Within DFT-r2SCAN, Ta2NbMo in P4/mmm is found to have an E_form of -0.09 eV per atom.

Within DFT-r2SCAN, Ni2NbGa in P63/mmc is found to have a Bader partial charge averaged over Ni sites of -0.71 e, a Bader partial charge averaged over Nb sites of 1.29 e and a Bader partial charge averaged over Ga sites of 0.12 e.

BaS3 in Aea2 was studied in r²SCAN+rVV10, where its density of states effective mass for electrons equals 1.5 m_0, its CB effective density of states at room temperature equals 4.6e+19 cm⁻³, its gap to the next-higher conduction band equals 0.00 eV, its effective hole mass equals 0.85 m_0, its effective hole mass for density of states calculations equals 0.83 m_0 and its effective DOS N_v (T = 300 K) equals 1.9e+19 cm⁻³.

Ca3Ag2In7 in R-3m was studied in DFT-r2SCAN, where its (ρλ)_max (worst transport axis) equals 24.9 ×10⁻¹⁶ Ω m².

Mg14ZnSb in Amm2 was studied in DFT-r2SCAN, where its (ρλ)_max (worst transport axis) equals 20.4 ×10⁻¹⁶ Ω m².

Within DFT-r2SCAN, La3ZnIn2 in P-3m1 is found to have a R(450 nm) of 58 %, a R(550 nm) of 62 %, a R(633 nm) of 57 % and a R(650 nm) of 57 %.

Within DFT-r2SCAN, cubic Laves phase LaPt2 is found to have a closest Pt–Pt contact distance of 2.77 Å and a minimum lanthanum–platinum bond distance d_min of 3.24 Å.

Within DFT-r2SCAN, MnPt6Ge in P4/mmm is found to have a Ge 4p orbital occupancy per atom of 2.6 and a mean energy of the filled germanium 4p states measured from the Fermi level of -5.28 eV.

ScMgPt2 in Fm-3m was studied in DFT-r2SCAN, where its 400–700 nm absorption cross section per volume of a sphere in water in the small-particle limit equals 36 μm²/μm³ and its 700–1350 nm absorption cross section per volume of a sphere in water in the small-particle limit equals 2.0 μm²/μm³.

SrAlSiN3 in P21 was studied in DFT-r2SCAN, where its shear modulus equals 102 GPa, its Young's modulus E equals 255 GPa, its Poisson's ratio (μ) equals 0.25, its density equals 4.18 g/cm³, its inverse volume compressibility equals 172 GPa and its A_U equals 0.46. In the lab, SrAlSiN3 (orthorhombic, Cmc21) shows a density of 4.145 g/cm³ (calculated from X-ray cell).

Within DFT-r2SCAN, Ta2IrPd6 in C2/m is found to have a minimum tantalum–palladium bond distance d_min of 2.67 Å, a closest Pd–Pd contact distance of 2.68 Å and a minimum tantalum–iridium bond distance d_min of 2.68 Å.

Within DFT-r2SCAN, SrRu2C2 in Fddd is found to have a real part of the dielectric function at 633 nm of 11 and an imaginary part of the dielectric function at 633 nm of 19.

CaLa4Y3Se8 in R-3m was studied in r²SCAN+rVV10, where its real part of the dielectric function at 633 nm equals -1.4 and its imaginary part of the dielectric function at 633 nm equals 3.1.

Y6MoO12 in R-3 was studied in DFT-r2SCAN, where its B_0 equals 155 GPa.

Ca8PdCu2 in Cm was studied in DFT-r2SCAN, where its electronic DOS at the Fermi energy equals 0.71 per eV per atom.

Within r²SCAN+rVV10, CsEuBi in P4/nmm is found to have a V_zz at the Cs nucleus of 0.34 ×10²¹ V/m², an EFG asymmetry (Cs) of 0.00, a Cs quadrupolar coupling magnitude of 0.028 MHz, a highest nuclear quadrupole resonance frequency of cesium of 0.006 MHz, a V_zz at the Eu nucleus of 5.72 ×10²¹ V/m² and an EFG asymmetry (Eu) of 0.00.

Within r²SCAN+U+rVV10 shifted to the HSE06 gap, dittmarite-type NH4CoPO4·H2O is found to have a refractive index along the a axis at 589 nm of 1.64, a b-axis refractive index at 589 nm of 1.62 and a n_c(589 nm) of 1.65.

Within DFT-r2SCAN, HgIrF6 in R-3 is found to have a maximum local spin magnetic moment μ_spin within a sphere of 0.52 μ_B.

Within r²SCAN+U+rVV10, Ca2PbFeCl8 in P2/m is found to have a Pb 6s orbital occupancy per atom of 2.0, a centroid of the occupied Pb 6s PDOS (E_VBM = 0) of -6.19 eV, a Pb 6p orbital occupancy per atom of 1.2, a Fe 3d orbital occupancy per atom of 6.2, a centroid of the occupied Fe 3d PDOS (E_VBM = 0) of -3.48 eV and a Cl 3p orbital occupancy per atom of 5.7.

Within DFT-HSE06, Cs4KMn3Br12 in Im-3m is found to have a largest sphere-integrated Mn moment magnitude of 4.35 μ_B.

Zn2In2Ga15 in R-3m was studied in DFT-r2SCAN, where its In quadrupolar coupling magnitude equals 80.6 MHz and its highest nuclear quadrupole resonance frequency of indium equals 13.4 MHz.

Within r²SCAN+U, FeO in C2/m is found to have a V_zz at the Fe nucleus of 13.7 ×10²¹ V/m², an EFG asymmetry (Fe) of 0.10, a V_zz at the O nucleus of 1.49 ×10²¹ V/m², an EFG asymmetry (O) of 0.18, an O quadrupolar coupling magnitude of 0.924 MHz and a highest nuclear quadrupole resonance frequency of oxygen of 0.275 MHz.

AgCu2TeSe4 in I-42m was studied in r²SCAN+rVV10, where its Te 5p orbital occupancy per atom equals 3.4, its Se 4p orbital occupancy per atom equals 4.6 and its mean energy of the filled selenium 4p states measured from the Fermi level equals -3.50 eV.

Within r²SCAN+U, KNiAsO4 in R-3 is found to have a calculated E_g of 3.75 eV.